{"formula": "LiScSiO4", "sg": "Pnma", "xc": "r²SCAN+rVV10", "electron density-of-states effective mass [m_0]": 3.22, "density of states effective mass of holes mdh [m_0]": 9.55, "minimum CB to CB+1 separation ΔE_min around the CBM [eV]": 0.00, "electron effective mass in the lightest direction [m_0]": 2.04, "effective electron mass mn* in the direction of largest mass [m_0]": 6.30, "magnitude of the exchange splitting of the conduction band edge [eV]": 0.00}
{"formula": "CaCd4O5", "sg": "P-6m2", "xc": "r2SCAN", "electron density-of-states effective mass [m_0]": 0.18, "density of states effective mass of holes mdh [m_0]": 2.66, "minimum CB to CB+1 separation ΔE_min around the CBM [eV]": 0.60, "electron effective mass in the lightest direction [m_0]": 0.17, "effective electron mass mn* in the direction of largest mass [m_0]": 0.26, "magnitude of the exchange splitting of the conduction band edge [eV]": 0.00}
{"formula": "normal spinel MgAl2O4", "xc": "r²SCAN+rVV10", "electron density-of-states effective mass [m_0]": 0.39, "density of states effective mass of holes mdh [m_0]": 16.07, "minimum CB to CB+1 separation ΔE_min around the CBM [eV]": 2.76, "electron effective mass in the lightest direction [m_0]": 0.40, "effective electron mass mn* in the direction of largest mass [m_0]": 0.40, "magnitude of the exchange splitting of the conduction band edge [eV]": 0.00}
{"formula": "Pb3(BO3)2", "sg": "C2/m", "xc": "r2SCAN", "electron density-of-states effective mass [m_0]": 1.63, "density of states effective mass of holes mdh [m_0]": 3.30, "average effective mass of holes with the r²SCAN functional [m_0]": 1.21, "minimum CB to CB+1 separation ΔE_min around the CBM [eV]": 0.41, "electron effective mass in the lightest direction [m_0]": 0.44, "effective electron mass mn* in the direction of largest mass [m_0]": 1.17}
{"formula": "BaCu2SiS4", "sg": "P3_121", "xc": "a calculation of effective masses (r²SCAN on HSE06's structure, without spin-orbit coupling)", "electron density-of-states effective mass [m_0]": 0.27, "density of states effective mass of holes mdh [m_0]": 2.58, "average effective mass of holes [m_0]": 2.08, "minimum CB to CB+1 separation ΔE_min around the CBM [eV]": 0.09, "electron effective mass in the lightest direction [m_0]": 0.25, "effective electron mass mn* in the direction of largest mass [m_0]": 0.31}
{"formula": "P2-type NaCoO2", "xc": "r2SCAN", "electron density-of-states effective mass [m_0]": 4.19, "density of states effective mass of holes mdh [m_0]": 12.72, "minimum CB to CB+1 separation ΔE_min around the CBM [eV]": 0.20, "electron effective mass in the lightest direction [m_0]": 1.12, "effective electron mass mn* in the direction of largest mass [m_0]": 1.74, "magnitude of the exchange splitting of the conduction band edge [eV]": 0.00}
{"formula": "Zn2TeO5", "sg": "C2/c", "xc": "r²SCAN+rVV10", "electron density-of-states effective mass [m_0]": 0.28, "density of states effective mass of holes mdh [m_0]": 8.17, "minimum CB to CB+1 separation ΔE_min around the CBM [eV]": 2.64, "electron effective mass in the lightest direction [m_0]": 0.27, "effective electron mass mn* in the direction of largest mass [m_0]": 0.30, "magnitude of the exchange splitting of the conduction band edge [eV]": 0.00}
{"formula": "AcAlO3", "sg": "Pm-3m", "xc": "r²SCAN+rVV10", "electron density-of-states effective mass [m_0]": 0.71, "density of states effective mass of holes mdh [m_0]": 6.68, "minimum CB to CB+1 separation ΔE_min around the CBM [eV]": 0.00, "electron effective mass in the lightest direction [m_0]": 0.45, "effective electron mass mn* in the direction of largest mass [m_0]": 0.45, "magnitude of the exchange splitting of the conduction band edge [eV]": 0.00}
{"formula": "Bi3InTa4O16", "sg": "P2", "xc": "r²SCAN+rVV10", "electron density-of-states effective mass [m_0]": 3.05, "density of states effective mass of holes mdh [m_0]": 6.95, "minimum CB to CB+1 separation ΔE_min around the CBM [eV]": 0.78, "electron effective mass in the lightest direction [m_0]": 1.22, "effective electron mass mn* in the direction of largest mass [m_0]": 7.64, "magnitude of the exchange splitting of the conduction band edge [eV]": 0.00}
{"formula": "PbAuO2", "sg": "P-1", "xc": "r2SCAN", "electron density-of-states effective mass [m_0]": 0.90, "density of states effective mass of holes mdh [m_0]": 0.89, "average effective mass of holes with the r²SCAN functional [m_0]": 0.68, "minimum CB to CB+1 separation ΔE_min around the CBM [eV]": 2.49, "electron effective mass in the lightest direction [m_0]": 0.24, "effective electron mass mn* in the direction of largest mass [m_0]": 2.51}
{"formula": "Tl2ZrO3", "sg": "P2_1/m", "xc": "r2SCAN", "electron density-of-states effective mass [m_0]": 0.80, "density of states effective mass of holes mdh [m_0]": 3.64, "average effective mass of holes with the r²SCAN functional [m_0]": 1.00, "minimum CB to CB+1 separation ΔE_min around the CBM [eV]": 0.00, "electron effective mass in the lightest direction [m_0]": 0.15, "effective electron mass mn* in the direction of largest mass [m_0]": 1.32}
{"formula": "SrZnSe2", "sg": "I-42d", "xc": "r²SCAN+rVV10, without spin-orbit coupling, at 300 K", "electron density-of-states effective mass [m_0]": 0.20, "density of states effective mass of holes mdh [m_0]": 0.59}
{"formula": "In2SnO5", "sg": "Cmcm", "xc": "a calculation of effective masses (r²SCAN on HSE06's structure, without spin-orbit coupling)", "electron density-of-states effective mass [m_0]": 0.23, "density of states effective mass of holes mdh [m_0]": 4.74, "average effective mass of holes [m_0]": 1.96, "minimum CB to CB+1 separation ΔE_min around the CBM [eV]": 2.36, "electron effective mass in the lightest direction [m_0]": 0.22, "effective electron mass mn* in the direction of largest mass [m_0]": 0.25}
{"formula": "CsCd(NO3)Cl2", "sg": "P63/mmc", "xc": "r²SCAN+rVV10", "electron density-of-states effective mass [m_0]": 2.08, "density of states effective mass of holes mdh [m_0]": 23.40, "minimum CB to CB+1 separation ΔE_min around the CBM [eV]": 0.00, "electron effective mass in the lightest direction [m_0]": 1.66, "effective electron mass mn* in the direction of largest mass [m_0]": 4.68, "magnitude of the exchange splitting of the conduction band edge [eV]": 0.00}
{"formula": "ZnZrNb2O8", "sg": "P2", "xc": "r²SCAN+rVV10", "electron density-of-states effective mass [m_0]": 4.81, "density of states effective mass of holes mdh [m_0]": 5.41, "minimum CB to CB+1 separation ΔE_min around the CBM [eV]": 0.09, "electron effective mass in the lightest direction [m_0]": 1.79, "effective electron mass mn* in the direction of largest mass [m_0]": 5.38, "magnitude of the exchange splitting of the conduction band edge [eV]": 0.00}
{"formula": "KLiSi2O5", "sg": "P2_1", "xc": "r²SCAN+rVV10", "electron density-of-states effective mass [m_0]": 0.50, "density of states effective mass of holes mdh [m_0]": 19.51, "minimum CB to CB+1 separation ΔE_min around the CBM [eV]": 2.25, "electron effective mass in the lightest direction [m_0]": 0.49, "effective electron mass mn* in the direction of largest mass [m_0]": 0.54, "magnitude of the exchange splitting of the conduction band edge [eV]": 0.00}